According to PET-OMat-S (machine-learned potential), potarite (PdHg) has a lowest optical phonon at the zone centre (negative if imaginary) of 112.8 cm⁻¹.
According to PET-OMat-S+D3(BJ) (machine-learned potential), PSeS (#12) has a lowest optical phonon at the zone centre (negative if imaginary) of -214.2 cm⁻¹.
According to PET-MAD-S 1.6+D3(BJ) (machine-learned potential), BiAsSeTe2 (R3m) has a lowest optical phonon at the zone centre (negative if imaginary) of 41.79 cm⁻¹.
According to PET-OMat-S (machine-learned potential), Hf3VO8 (#38) has a lowest optical phonon at the zone centre (negative if imaginary) of -82.73 cm⁻¹.
According to PET-OMat-S (machine-learned potential), ScAl4BN6 (#156) has a lowest optical phonon at the zone centre (negative if imaginary) of 72.38 cm⁻¹.
At the PET-OMat-S (machine-learned potential) level, CdZnSeTe (P3m1) (+0.5% biaxial strain in the (0001) plane) shows a lowest optical phonon at the zone centre (negative if imaginary) of 35.40 cm⁻¹.
According to vdW-DF-cx, KNaAl2Te4 (I422) has a lowest optical phonon at the zone centre (negative if imaginary) of 53.28 cm⁻¹.
According to DFT (PBEsol), NbNiAl2 (#119) (biaxially strained by +3% in the (001) plane, cell otherwise fixed) has a lowest optical phonon at the zone centre (negative if imaginary) of 107.8 cm⁻¹.
According to DFT (PBEsol), rock-salt SiC (Fm-3m) (+3.6% uniaxial strain along [111], other dimensions held) has a lowest optical phonon at the zone centre (negative if imaginary) of 375.8 cm⁻¹.
According to DFT (PBE), B2NP (R3m) (-1.5% biaxial strain in the (0001) plane) has a lowest optical phonon at the zone centre (negative if imaginary) of 297.7 cm⁻¹.
According to PET-OMat-S+D3(BJ) (machine-learned potential), ordered ZnS0.5Se0.5 (#156) (P = 3 GPa) has a lowest optical phonon at the zone centre (negative if imaginary) of 40.68 cm⁻¹.
At the DFT (PBE) level, ZrSiO4 (#141) (-4.5% [110] uniaxial strain) shows a lowest optical phonon at the zone centre (negative if imaginary) of 127.0 cm⁻¹, a mean electronic relative permittivity of 4.176 and a long-wavelength refractive index (mean over directions) of 2.043. In the lab, unstrained ZrSiO4 (zircon, I41/amd) shows an electronic permittivity of 3.84 (above 10^12 Hz) and a refractive index of 1.97 (approximate mean index).
At the MACE-MPA-0 (machine-learned potential) level, L10 PtPd (P4/mmm) (-1.5% biaxial strain in the (001) plane) shows a lowest optical phonon at the zone centre (negative if imaginary) of 123.3 cm⁻¹.
At the PET-OMat-S (machine-learned potential) level, ordered Hf0.4Zr0.6N (#12) shows a lowest optical phonon at the zone centre (negative if imaginary) of 101.8 cm⁻¹.
According to DFT (PBEsol), CaBe2As2 (P-3m1) (-1% uniaxial strain along [0001]) has a lowest optical phonon at the zone centre (negative if imaginary) of 86.40 cm⁻¹.
At the DFT (PBEsol) level, B2 MgTl (-0.75% biaxial strain parallel to (001)) shows a lowest optical phonon at the zone centre (negative if imaginary) of 150.9 cm⁻¹.
At the DFT (PBEsol) level, AlB3As4 (P-43m) shows a lowest optical phonon at the zone centre (negative if imaginary) of 138.7 cm⁻¹.
According to DFT (PBEsol), ordered Ta0.5Nb0.5C (#166) (P = 1.5 GPa) has a lowest optical phonon at the zone centre (negative if imaginary) of 110.5 cm⁻¹.
At the MACE-MPA-0 (machine-learned potential) level, InAlHf2O6 (#123) shows a lowest optical phonon at the zone centre (negative if imaginary) of -247.3 cm⁻¹.
According to DFT-LDA, Ag3Bi (#221) has a lowest optical phonon at the zone centre (negative if imaginary) of 69.21 cm⁻¹.
At the SevenNet-0 (machine-learned potential) level, TaCo2Al (#123) shows a lowest optical phonon at the zone centre (negative if imaginary) of 90.37 cm⁻¹.
At the r2SCAN meta-GGA level, cubic VC (-2% biaxial strain parallel to (001)) shows a lowest optical phonon at the zone centre (negative if imaginary) of 504.8 cm⁻¹.
At the PBE+D3(BJ) level, GaS (#187) (cell parameters taken from GaSe) shows a lowest optical phonon at the zone centre (negative if imaginary) of 14.43 cm⁻¹.
At the DFT (PBEsol) level, ordered AlSb0.5As0.5 (#115) shows a lowest optical phonon at the zone centre (negative if imaginary) of 72.94 cm⁻¹.